Calculated properties

## LaAlPAs (Cm)
r²SCAN results
mean distance between the lanthanum site and the 4 closest atoms: 2.973 Å